gas-phase reaction Al(vinyl)3 → Al(vinyl)2 + vinyl
functional: a collision-limit estimate on PBE0-D3(BJ)
remark: not checked against measurements
log10 of an upper bound on the high-pressure rate constant in s⁻¹ (200 °C): -21.3
log10 of an upper bound on the high-pressure rate constant in s⁻¹ (300 °C): -14.2
log10 of an upper bound on the high-pressure rate constant in s⁻¹ (400 °C): -9.2

baddeleyite-type HfO2, Au_{Hf} center, charge -2, spin 1/2, about C1 symmetry, nucleus: Hf with 7 O at 1.99 to 2.27 Å, 3.66 Å from the atom with the most spin
functional: DD-PBE0 on HSE06 geometries
net spin on the atom (in its Voronoi cell): 0.006 electrons

hydroxylated α-Al2O3(0001) slab carrying 15.3 bridging OH groups per square nanometer of surface, C atom (in C6H15O3Si; bonded to 3 H and C; one of 3 alike) of the adsorbed product of the step O-H* + Si(OEt)4 → O-Si(OEt)3* + EtOH, adsorbate coverage of 0.73 per nm²
functional: r2SCAN on r2SCAN+rVV10 geometries
remark: the product may have lower forms
Bader charge of C (ground state): 0.03 e
Bader charge of C (with the core hole, counting its charge): -1.11 e
adsorbate's gain of Bader electrons with the core hole (which overstates the charge transfer): 0.08
range of the initial-state C 1s shifts over the like atoms (highest less lowest): 0.11 eV

amorphous In-Ga-Zn oxide (In:Ga:Zn = 1:3:6), Zn atom (bonded to 4 O; 3.79 Å from the defect) at an O vacancy (charge 0; the missing O was bonded to 1 Ga and 3 Zn; nearest metals Zn at 1.4 Å, Zn at 1.6 Å, Zn at 2.0 Å, Ga at 2.5 Å and Zn at 2.9 Å)
functional: LAK on r2SCAN geometries
remark: such values missed their lab check; a learned potential made the glass
quadrupole coupling C_Q of ⁶⁷Zn: 38.3 MHz

orthorhombic Ni2Si (space group Pnma), Ti_{Ni} center, Ni (4c), 1NN: Si, 2.32 Å
functional: LAK + defect scattering theory
remark: not checked against measurements
residual resistivity in the dilute limit (averaged over directions): 42.3 μΩ cm per at.%

HfO2:Ni (3.12 cat%) in the monoclinic P21/c phase with compensating V_O on 1.56% of sites, no applied stress, one SQS realization with cell contents Hf31NiO63
functional: r2SCAN meta-GGA
remark: not checked against measurements
shortest edge of the pseudocubic cell: 5.114 Å
middle edge of the pseudocubic cell: 5.170 Å
longest edge of the pseudocubic cell: 5.294 Å

α-cristobalite SiO2(101) with 4.9 single silanols per nm², band of the Si-O stretch of OH bonded to Si (mixed with the motion of the slab's own bonds; the higher in wavenumber of 2 such; one mode per cell) at the reacting site after the step O-H* + Hf(MeCp)2Me(OMe) → O-Hf(MeCp)2(OMe)* + CH4, 1.6 nm² cell
functional: rev-vdW-DF2
remark: such values missed their lab check in r2SCAN+rVV10; the product may have lower forms
harmonic wavenumber: 972 cm-1

gas-phase dissociative electron attachment e⁻ + AlMe(OMe)2 → Al(OMe)2⁻ + CH3
functional: PBE0-D3(BJ)//ωB97X-D3(BJ)
remark: not checked against measurements
thermochemical threshold energy at 0 K: 2.05 eV